Calculated properties

| Crystal | Symmetry | Case | Method | Remark | Result |
|---|---|---|---|---|---|
| amorphous In-Ga-Zn oxide (In:Ga:Zn = 2:3:1) | - | Ga atom (bonded to 4 O; 2.76 Å from the defect) at interstitial H (charge +1; as a hydroxyl; nearest metals Ga at 2.6 Å, Ga at 2.6 Å, In at 2.7 Å, Zn at 2.8 Å and Ga at 2.8 Å) | r2SCAN | not checked against measurements; a learned potential made the glass; includes a lasting rearrangement of the glass; without the cell's charged background, about 0.2 eV higher per unit of positive charge; with the core hole its sign may differ | Ga 1s binding energy shift in the initial-state approximation, relative to the Ga mean in the pristine film -0.11 eV; ΔEB(Ga 1s, initial state) with respect to the same site in the defect-free cell 0.11 eV |
| cubic Y2O3 | Ia-3 | vanadium (V, which isn't a vacancy) on Y's site, on the Y site with 6 O neighbours at a mean 2.28 Å, net spin 1 μB at charge +1 and 2 μB at charge 0 | HISS | the host also self-traps holes; such values missed their lab check | Eem for hole capture at q = 0 (vertical, if radiative) 1.43 eV; vertical optical ionization energy, hole to the valence band, initial charge state +1 4.07 eV |
| elementary step CH3OH* + O* ⟶ CH3O* + OH* on O-precovered Mo(110) at 10.7 O per nm² | - | slab area 1.12 × 10⁻¹⁴ cm² per cell | optB88-vdW//rev-vdW-DF2 | not checked against measurements; the layer rearranges into a lower form than its reference; the layer has a lower arrangement that the search missed | ΔrE for separately adsorbed species -0.79 eV |
| gaseous Ru(CO)3(tBu-dad) | - | name: tricarbonyl(1,4-di-tert-butyl-1,4-diazabutadiene)ruthenium | G0W0@ωB97X-D3(BJ)//ωB97X-D3(BJ) | not checked against measurements | binding energy of the occupied level numbered 13 from the HOMO, degenerate sets counted once 13.9 eV; binding energy of the occupied level numbered 14 from the HOMO, degenerate sets counted once 14.6 eV; binding energy of the occupied level numbered 15 from the HOMO, degenerate sets counted once 14.7 eV; binding energy of the occupied level numbered 16 from the HOMO, degenerate sets counted once 15.0 eV; binding energy of the occupied level numbered 17 from the HOMO, degenerate sets counted once 15.0 eV; binding energy of the occupied level numbered 18 from the HOMO, degenerate sets counted once 15.3 eV |
| In(CH3)3 + BBr3 → In(CH3)2Br + BBr2CH3 TS (ligand exchange, gas phase) | - | singlet-state reaction | ωB97X-D3(BJ) | - | r(B–C) for the bond being formed 2.51 Å; Mayer bond order of the developing boron–carbon bond 0.27 |
| NiCl2(10-14) with one added NiCl2 unit | - | reaction Ni* + 2 Cl* + HNMe2(g) → NiCl(NMe2)(g) + HCl(g) at the added Ni atom (originally bonded to 4 Cl), 1.44 nm² cell | r²SCAN+rVV10 | this method missed its lab check on which materials etch | overall energy of reaction per atom etched 2.14 eV |
| breaking of the Si-N bond in a cluster model of SiCN, SiF3-N(CH3)2, on reaction with H3PO4 in the aqueous phase | - | associative attack at 1 molar etchant, with 3 more water molecules included explicitly | ωB97M-V/SMD//B3LYP-D4 | this method missed its lab check; no saddle was found, so a constrained structure stands in for it | electronic energy of the fourth saddle point (Si–N dissociation step) relative to the separated-reactant asymptote -66.3 kJ/mol |
| copper oxide Cu2O | Pn-3m | pair made of an O vacancy and N at the O position, charge 0, Cs but nearly C2v symmetry, local vibrational mode: the 2nd highest of 3 | r2SCAN | - | fraction of the mode's kinetic energy localized on the defect's N atom 0.77; greater of the fractional contributions to the mode kinetic energy from the 2 Cu neighbours 1.81 Å away from the N of the defect 0.06; greater of the fractional contributions to the mode kinetic energy from the 2 Cu neighbours 1.80 Å away from the N of the defect 0.05; lower of the kinetic energy distribution (KED) fractions for the 2 copper atoms 1.80 Å from the defect's nitrogen 0.04; lower of the kinetic energy distribution (KED) fractions for the 2 copper atoms 1.81 Å from the defect's nitrogen 0.03; tilt of the defect N atom's oscillation direction away from ⟨100⟩ 9 ° |